Calculated properties

We ran rev-vdW-DF2//r²SCAN+rVV10 on the reaction Br(g) → Br(surface) on Br adsorbed on clean Mo(211), coverage 16.5 nm⁻² (surface unit cell of 0.97 nm²) (remark: r2SCAN+rVV10 missed its lab check; a rebuilt layer, which a real surface needn't reach; r2SCAN+rVV10's magnetism here may be an artefact) and found that its coverage-averaged reaction energy, 0 → this coverage is -2.74 eV.
When the reaction Cl(g) → Cl(surface) on clean p(2×2)-reconstructed Ge(100) surface with asymmetric (buckled) dimers after uptake of 9.4 Cl atoms/nm² (surface unit cell of 1.28 nm²) is calculated with r²SCAN+rVV10 (remark: this method missed its lab check on metals; a rebuilt layer, which a real surface needn't reach), the coverage-averaged reaction energy, 0 → this coverage is -3.23 eV.
We ran rev-vdW-DF2//r²SCAN+rVV10 on the reaction HF(g) → F(surface) + 1/2 H2(g) on F adsorbed on clean Ir(100), coverage 0.9 nm⁻² (surface unit cell of 1.18 nm²) (remark: r2SCAN+rVV10 missed its lab check) and found that its coverage-averaged reaction energy, 0 → this coverage is 0.02 eV.
When the reaction HCl(g) → Cl(surface) + 1/2 H2(g) on Cl adsorbed on clean Rh(111), coverage 5.4 nm⁻² (surface unit cell of 0.75 nm²) is calculated with rev-vdW-DF2//r²SCAN+rVV10 (remark: r2SCAN+rVV10 missed its lab check; r2SCAN+rVV10's magnetism here may be an artefact), the coverage-averaged reaction energy, 0 → this coverage is -1.24 eV.
We ran HSE06//r²SCAN+rVV10 on the reaction 1/2 Br2(g) → Br(surface) on Br/Si(111), coverage 2.6 Br nm⁻², adsorbed on the clean 2×2 adatom/rest-atom reconstruction (surface unit cell of 1.53 nm²) (remark: r2SCAN+rVV10 missed its lab check on metals) and found that its coverage-averaged reaction energy, 0 → this coverage is -2.32 eV and its mean differential reaction energy over the coverage step from 1.3 per nm² to this coverage is -2.37 eV.
When the reaction 1/2 O2(g) → O(surface) on diamond(100)-(2×1), with one H on each dimer atom, after adsorbing 15.8 O per nm² (1.01 nm² cell) is calculated with rev-vdW-DF2//r²SCAN+rVV10 (remark: r2SCAN+rVV10 missed its lab check on metals), the coverage-averaged reaction energy, 0 → this coverage is -1.68 eV and the mean differential reaction energy over the coverage step from 7.9 per nm² to this coverage is -1.50 eV.
We ran HSE06//r²SCAN+rVV10 on the reaction O(surface) + F2(g) → 2 F(surface) + 1/2 O2(g) on initially bare monoclinic WO3(001), after replacing 2.8 O per nm² by 2 F each (1.08 nm² cell) (remark: not checked against measurements) and found that its coverage-averaged reaction energy, 0 → this coverage is -3.71 eV.
We ran r²SCAN+rVV10 on the reaction OH(surface) + 1/2 Cl2(g) → Cl(surface) + 1/2 O2(g) + 1/2 H2(g) on hydroxylated monoclinic ZrO2 (001) slab, 7.5 bridging OH per nm², 3.7 OH per nm² replaced by Cl (surface unit cell of 1.07 nm²) (remark: not checked against measurements) and found that its coverage-averaged reaction energy, 0 → this coverage is 1.52 eV.
When the reaction OH(surface) + 1/2 Br2(g) → Br(surface) + 1/2 O2(g) + 1/2 H2(g) on hydroxylated MgO(111), with 13.1 bridging OH per nm², after replacing 9.8 OH per nm² by Br (0.92 nm² cell) is calculated with rev-vdW-DF2//r²SCAN+rVV10 (remark: not checked against measurements; a rebuilt layer, which a real surface needn't reach), the coverage-averaged reaction energy, 0 → this coverage is 2.31 eV.
We ran rev-vdW-DF2//r²SCAN+rVV10 on the reaction 1/2 F2(g) → F(surface) on initially bare Nb(110), after adsorbing 26.1 F per nm² (0.92 nm² cell) (remark: r2SCAN+rVV10 missed its lab check; a rebuilt layer, which a real surface needn't reach) and found that its coverage-averaged reaction energy, 0 → this coverage is -4.18 eV and its mean differential reaction energy over the coverage step from 19.5 per nm² to this coverage is -3.71 eV.
We ran RPBE//r²SCAN+rVV10 on the reaction O(surface) + 2 HCl(g) → 2 Cl(surface) + H2O(g) on initially bare α-Al2O3(1-102), after replacing 6.6 O per nm² by 2 Cl each (1.22 nm² cell) (remark: not checked against measurements; a rebuilt layer, which a real surface needn't reach) and found that its coverage-averaged reaction energy, 0 → this coverage is -0.23 eV and its mean differential reaction energy over the coverage step from 4.1 per nm² to this coverage is 0.70 eV.
When the reaction OH(surface) + HBr(g) → Br(surface) + H2O(g) on hydroxylated bixbyite Y2O3(111) (3.1 bridging OH nm⁻²) after exchange of 0.5 OH nm⁻² for Br (surface unit cell of 1.94 nm²) is calculated with HSE06//r²SCAN+rVV10 (remark: not checked against measurements), the coverage-averaged reaction energy, 0 → this coverage is -1.24 eV.
We ran RPA@PBEsol//r²SCAN+rVV10 on the reaction O(surface) + 2 HCl(g) → 2 Cl(surface) + H2O(g) on initially bare tetragonal SrTiO3(001), TiO2-ended, after replacing 7.4 O per nm² by 2 Cl each (1.21 nm² cell) (remark: not checked against measurements; a rebuilt layer, which a real surface needn't reach) and found that its coverage-averaged reaction energy, 0 → this coverage is -1.06 eV.
When the reaction NH2(surface) + 1/2 Br2(g) → Br(surface) + 1/2 N2(g) + H2(g) on β-Si3N4(10-10) with 4.5 NH2 and 4.5 NH per nm², after replacing 1.5 NH2 per nm² by Br (1.32 nm² cell) is calculated with RPBE//r²SCAN+rVV10 (remark: not checked against measurements), the coverage-averaged reaction energy, 0 → this coverage is 0.17 eV.
We ran rev-vdW-DF2//r²SCAN+rVV10 on the reaction H2S(g) → S(surface) + H2(g) on S adsorbed on clean Al(100), coverage 12.6 nm⁻² (surface unit cell of 1.27 nm²) (remark: r2SCAN+rVV10 missed its lab check; a rebuilt layer, which a real surface needn't reach) and found that its coverage-averaged reaction energy, 0 → this coverage is -1.81 eV.
When the reaction 1/2 O2(g) → O(surface) on O adsorbed on clean Ta(110), coverage 13.0 nm⁻² (surface unit cell of 0.92 nm²) is calculated with RPBE//r²SCAN+rVV10 (remark: r2SCAN+rVV10 missed its lab check), the coverage-averaged reaction energy, 0 → this coverage is -4.17 eV and the mean differential reaction energy over the coverage step from 9.8 per nm² to this coverage is -3.53 eV.
When the reaction S(g) → S(surface) on S-adsorbed NiSi(010) (3.5 atoms/nm² on the bare surface, Pnma setting with b shortest) (surface unit cell of 1.13 nm²) is calculated with rev-vdW-DF2//r²SCAN+rVV10 (remark: not checked against measurements; a rebuilt layer, which a real surface needn't reach; the starting surface has a lower form), the coverage-averaged reaction energy, 0 → this coverage is -5.10 eV.
When the reaction HF(g) → HF(surface, split or whole) on hexagonal La2O3(0001) with 5.8 HF nm⁻² adsorbed on the initially clean surface (surface unit cell of 1.20 nm²) is calculated with RPBE//r²SCAN+rVV10 (remark: not checked against measurements; a rebuilt layer, which a real surface needn't reach), the coverage-averaged reaction energy, 0 → this coverage is -2.03 eV and the mean differential reaction energy over the coverage step from 3.3 per nm² to this coverage is -1.91 eV.
We ran rev-vdW-DF2//r²SCAN+rVV10 on the reaction N(surface) + 3 HF(g) → 3 F(surface) + NH3(g) on initially bare cubic TaN(100), after replacing 7.8 N per nm² by 3 F each (surface unit cell of 0.77 nm²) (remark: not checked against measurements; a rebuilt layer, which a real surface needn't reach; r2SCAN+rVV10's magnetism here may be an artefact; the slab may be too thin; the starting surface has a lower form) and found that its coverage-averaged reaction energy, 0 → this coverage is -3.50 eV and its mean differential reaction energy over the coverage step from 5.2 per nm² to this coverage is -3.82 eV.
When the reaction Cl(g) → Cl(surface) on Cl/InP(110) with 10.9 Cl atoms nm⁻² adsorbed on the originally clean surface (surface unit cell of 1.47 nm²) is calculated with HSE06//r²SCAN+rVV10 (remark: r2SCAN+rVV10 missed its lab check on metals; a rebuilt layer, which a real surface needn't reach), the coverage-averaged reaction energy, 0 → this coverage is -2.80 eV.
When the reaction 1/2 H2(g) → H(surface) on monolayer-H-terminated 4H-SiC(000-1), one H per surface C atom, after adsorbing 4.1 H per nm² (surface unit cell of 0.98 nm²) is calculated with r²SCAN+rVV10 (remark: this method missed its lab check on metals; a rebuilt layer, which a real surface needn't reach; on the hexagonally stacked one of this polytype's two terraces), the coverage-averaged reaction energy, 0 → this coverage is 0.34 eV and the mean differential reaction energy over the coverage step from 2.0 per nm² to this coverage is 0.35 eV.
We ran HSE06//r²SCAN+rVV10 on the reaction O(surface) + H2S(g) → S(surface) + H2O(g) on initially bare α-MoO3(010), after replacing 7.0 O per nm² by S (surface unit cell of 1.29 nm²) (remark: not checked against measurements; the slab may be too thin) and found that its coverage-averaged reaction energy, 0 → this coverage is -0.05 eV and its mean differential reaction energy over the coverage step from 5.4 per nm² to this coverage is -0.04 eV.
We ran rev-vdW-DF2//r²SCAN+rVV10 on the reaction 1/2 N2(g) → N(surface) on restructured form of adsorbate-free C54-TiSi2(001) after adsorbing 11.5 N per nm² (surface unit cell of 1.57 nm²) (remark: not checked against measurements; a rebuilt layer, which a real surface needn't reach) and found that its coverage-averaged reaction energy, 0 → this coverage is -1.52 eV and its mean differential reaction energy over the coverage step from 7.7 per nm² to this coverage is -1.64 eV.
We ran rev-vdW-DF2//r²SCAN+rVV10 on the reaction Cl(g) → Cl(surface) on initially bare Au(100), after adsorbing 0.7 Cl per nm² (1.34 nm² cell) (remark: r2SCAN+rVV10 missed its lab check) and found that its coverage-averaged reaction energy, 0 → this coverage is -2.72 eV.
When the reaction Br(g) → Br(surface) on Br/ZrN(100) with 2.4 Br atoms nm⁻² adsorbed on the originally clean surface (surface unit cell of 0.84 nm²) is calculated with r²SCAN+rVV10 (remark: not checked against measurements), the coverage-averaged reaction energy, 0 → this coverage is -4.28 eV.
When the reaction NH2(surface) + 1/2 Cl2(g) → Cl(surface) + 1/2 N2(g) + H2(g) on GaN(10-10) with 2.0 × 10¹⁴ NH2 cm⁻² replaced by Cl, starting from one NH2 per top Ga and one H per top N (surface unit cell of 0.99 nm²) is calculated with r²SCAN+rVV10 (remark: not checked against measurements), the coverage-averaged reaction energy, 0 → this coverage is -1.12 eV.
When the reaction H2O(g) → O(surface) + H2(g) on O/GaAs(110) with 0.7 O atoms nm⁻² adsorbed on the originally clean surface (surface unit cell of 1.35 nm²) is calculated with r²SCAN+rVV10 (remark: this method missed its lab check on metals; a rebuilt layer, which a real surface needn't reach), the coverage-averaged reaction energy, 0 → this coverage is 0.76 eV.
We ran r²SCAN+rVV10 on the reaction N(g) → N(surface) on initially bare Ru(10-10), after adsorbing 8.7 N per nm² (0.92 nm² cell) (remark: this method missed its lab check; r2SCAN+rVV10's magnetism here may be an artefact) and found that its coverage-averaged reaction energy, 0 → this coverage is -5.49 eV.
We ran r²SCAN+rVV10 on the reaction N(surface) + 3 HF(g) → 3 F(surface) + NH3(g) on AlN(0001) slab with F at three per four uppermost Al atoms, after 1.0 N per nm² were each swapped for 3 F (surface unit cell of 1.00 nm²) (remark: not checked against measurements; a rebuilt layer, which a real surface needn't reach; the polar slab has an unscreened field) and found that its coverage-averaged reaction energy, 0 → this coverage is -4.58 eV.
When the reaction HF(g) → HF(surface, split or whole) on α-quartz SiO2(10-10) with 7.6 vicinal silanols per nm², after adsorbing 3.1 HF per nm² (1.31 nm² cell) is calculated with RPA@PBEsol//r²SCAN+rVV10 (remark: not checked against measurements), the coverage-averaged reaction energy, 0 → this coverage is -0.71 eV.
We ran rev-vdW-DF2//r²SCAN+rVV10 on the reaction HCl(g) → Cl(surface) + 1/2 H2(g) on Cl adsorbed on clean Co(0001), coverage 19.0 nm⁻² (surface unit cell of 0.63 nm²) (remark: r2SCAN+rVV10 missed its lab check; a lower structure may exist; a rebuilt layer, which a real surface needn't reach) and found that its coverage-averaged reaction energy, 0 → this coverage is -0.44 eV.